BaCu2GeS3Se (space group P1) (-1% biaxial strain in the (100) plane) was studied in PET-OMat-S (machine-learned potential) (remark: doubtful: this method may have relaxed the cell to another structure than the given one), where its mean in-plane normal stress in the tension-positive convention equals -0.447 GPa.